Calculated properties

- Au7 Cu1 (Fmmm): EAM (force field) (remark: without LO-TO splitting) top optical phonon 141 cm-1